When iron replacing silicon in 3C-SiC in F-43m (+2 charge state with 2 unpaired e⁻) is calculated with HSE (remark: from a small supercell, whose images affect the defect strongly), the distance between Fe and its nearest C neighbour is 1.91 Å, the radial force constant of the shortest Fe–C pair is 7.5 eV/Å², the interatomic distance r between Fe and its 2nd–4th closest C atoms is 1.91 Å and the radial force constant kr between Fe and each of the 2nd to 4th closest neighbouring C atoms is 8.0 eV/Å².